DFT results

| Compound | Space group | System | Theory | Result |
|---|---|---|---|---|
| wurtzite ZnO | - | Rh-for-Zn substitution | DD-RSH-CAM | nearest-neighbor Rh-O distance (charge state 0) 2.11 Å; Rh off-site displacement, q = 0 0.01 Å |
| c-In2O3 | - | Rh-for-In substitution, 8a site, CN = 6 (O), d_avg = 2.18 Å | DD-RSH-CAM | nearest-neighbor Rh-O distance (charge state +4) 1.84 Å; Rh off-site displacement, q = +4 0.00 Å; nearest-neighbor Rh-O distance (charge state +1) 1.99 Å; Rh off-site displacement, q = +1 0.00 Å; nearest-neighbor Rh-O distance (charge state 0) 2.07 Å; Rh off-site displacement, q = 0 0.00 Å |
| alpha-Al2O3 | - | Rh-for-Al substitution | DD-RSH-CAM | nearest-neighbor Rh-O distance (charge state +1) 1.93 Å; Rh off-site displacement, q = +1 0.06 Å; nearest-neighbor Rh-O distance (charge state 0) 1.99 Å; Rh off-site displacement, q = 0 0.07 Å; nearest-neighbor Rh-O distance (charge state -1) 2.03 Å; Rh off-site displacement, q = -1 0.02 Å |
| orthorhombic ZrO2 | Pca21, #29 | Rh-for-Zr substitution | HSE06 | nearest-neighbor Rh-O distance (charge state -1) 2.00 Å; Rh off-site displacement, q = -1 0.37 Å; nearest-neighbor Rh-O distance (charge state -2) 2.07 Å; Rh off-site displacement, q = -2 0.34 Å; nearest-neighbor Rh-O distance (charge state -3) 2.00 Å; Rh off-site displacement, q = -3 0.98 Å |